- interstitial H in non-crystalline InGaZnO₄, number of atoms: 168, sample index: 1: HSE (remark: a learned potential made the glass; not checked against measurements; the RPA puts such levels lower in energy) transition level below conduction band (+1/-1, between each charge's most stable site, counting only the hydride at -1) -0.80 eV, transition level below conduction band (+1/-1, between each charge's most stable site) -0.48 eV